Relaxed structures from a DFT study of the aqueous cleavage of the Ga-O bond of GaF2(H2O)-OGa(OH)2(H2O) (a cluster model of Ga2O3) by water; 3 further explicit waters, hydrolysis

They can include metastable forms and fragments. Learned potentials proposed many of the starting structures.

The products' complex (2 F, 2 Ga, 14 H and 9 O atoms, singlet), relaxed in B3LYP-D4 in a continuum of water:
27
pbc="F F F"
O 1.386 1.967 -0.834
Ga 2.338 0.438 -0.319
O 1.735 -0.746 -1.629
O 4.159 0.628 -0.123
O 1.642 -0.149 1.329
Ga -1.941 -0.17 -0.301
O -1.026 1.31 -1.308
F -2.942 -0.511 -1.839
F -2.86 -1.335 0.829
O -3.334 1.307 0.285
O -0.575 -1.551 -0.748
O -0.877 0.515 1.306
O 0.609 -2.645 1.392
H 1.445 2.686 -0.187
H 0.288 -1.221 -1.17
H -3.323 2.096 -0.283
H 4.566 1.016 -0.912
H -0.053 1.588 -1.097
H -1.089 1.19 -2.269
H 0.106 0.261 1.353
H -4.254 0.994 0.283
H -0.262 -2.051 0.058
H 1.073 -1.774 1.495
H -1.279 0.208 2.134
H 2.3 -1.528 -1.711
H 0.046 -2.728 2.176
H 2.123 0.206 2.092
